* SrLa2Ir9 (space group R-3m): r²SCAN interband ε2 (3 eV) 17, interband ε2 (5 eV) 9.2
* BaRuGe (space group P4/nmm): r2SCAN+rVV10 (remark: metallic, and in good metals electrons carry most of the heat) bulk over shear modulus 1.53, longitudinal sound speed 2.98 km/s, transverse sound speed 1.76 km/s, mean sound speed 1.95 km/s, Debye temperature 198 K, minimum lattice thermal conductivity 0.42 W/(m K)